Computed values

[PBEsol] NaBaSrO6At (space group F-43m): linear birefringence (e-ray index minus o-ray index) = 0.000
[PBEsol] Au3TaS4 (space group P-43m): linear birefringence (e-ray index minus o-ray index) = 0.000
[PBEsol] Cd4Se3S (space group P-43m): linear birefringence (e-ray index minus o-ray index) = 0.000
[r2SCAN+D3(BJ)-ATM] ordered ZrAuAl0.25Ga0.75 (space group P-43m): linear birefringence (e-ray index minus o-ray index) = 0.000